At the r2SCAN meta-GGA level, cubic Cs2LiMnC6N6 (No. 225) shows a quadrupole coupling size (Li) of 0.0069 MHz, a highest NQR line (Li) of 0.0034 MHz, a field gradient Vzz (Mn) of 13.5 ×10²¹ V/m², a field gradient's asymmetry (Mn) of 0.00, a quadrupole coupling size (Mn) of 108 MHz and a highest NQR line (Mn) of 32.4 MHz. According to r2SCAN meta-GGA, orthorhombic ZrInCuS3 (No. 63) has a quadrupole coupling size (In) of 36.7 MHz, a highest NQR line (In) of 5.91 MHz, a field gradient Vzz (Zr) of 2.89 ×10²¹ V/m², a field gradient's asymmetry (Zr) of 0.31, a quadrupole coupling size (Zr) of 12.3 MHz and a highest NQR line (Zr) of 3.62 MHz. At the r2SCAN meta-GGA level, Sr2CuTaO6 (C2/m) shows a quadrupole coupling size (Cu) of 103 MHz, a highest NQR line (Cu) of 51.8 MHz, a field gradient Vzz (Ta) of -34.3 ×10²¹ V/m², a field gradient's asymmetry (Ta) of 0.16, a quadrupole coupling size (Ta) of 2632 MHz and a highest NQR line (Ta) of 563 MHz. At the r2SCAN meta-GGA level, monoclinic AlTiPt2 (No. 12) shows a quadrupole coupling size (Al) of 6.15 MHz and a highest NQR line (Al) of 1.69 MHz. According to r²SCAN+U, monoclinic VMgAs2O7 (No. 14) has a quadrupole coupling size (V) of 3.61 MHz and a highest NQR line (V) of 0.707 MHz. At the r2SCAN meta-GGA level, K2Pd3Ag (R-3m) shows a quadrupole coupling size (Pd) of 113 MHz, a highest NQR line (Pd) of 31.2 MHz, a field gradient Vzz (Ag) of -14.1 ×10²¹ V/m² and a field gradient's asymmetry (Ag) of 0.00. According to r²SCAN+rVV10, triclinic C13H11CuN3O2S (No. 2) has a quadrupole coupling size (S) of 35.8 MHz and a highest NQR line (S) of 17.9 MHz. According to r2SCAN meta-GGA, Zn6Ga12Al (R-3) has a quadrupole coupling size (Al) of 12.0 MHz and a highest NQR line (Al) of 3.59 MHz. According to r2SCAN meta-GGA, trigonal MnMgRb2H6 (No. 164) has a quadrupole coupling size (Mg) of 20.8 MHz, a highest NQR line (Mg) of 6.22 MHz, a field gradient Vzz (Mn) of 6.76 ×10²¹ V/m², a field gradient's asymmetry (Mn) of 0.79, a quadrupole coupling size (Mn) of 53.9 MHz and a highest NQR line (Mn) of 14.8 MHz. According to r2SCAN meta-GGA, tetragonal MnGe2Te2F2 (No. 115) has a quadrupole coupling size (Ge) of 14.9 MHz, a highest NQR line (Ge) of 2.48 MHz, a field gradient Vzz (Te) of 6.36 ×10²¹ V/m² and a field gradient's asymmetry (Te) of 0.43. At the r²SCAN+rVV10 level, monoclinic CrCuCs2S4 (No. 15) shows a quadrupole coupling size (Cu) of 4.40 MHz, a highest NQR line (Cu) of 2.40 MHz, a field gradient Vzz (Cr) of 6.92 ×10²¹ V/m², a field gradient's asymmetry (Cr) of 0.06, a quadrupole coupling size (Cr) of 25.1 MHz and a highest NQR line (Cr) of 12.6 MHz. At the r2SCAN meta-GGA level, monoclinic GaZnSc4 (No. 12) shows a quadrupole coupling size (Ga) of 11.2 MHz and a highest NQR line (Ga) of 5.68 MHz.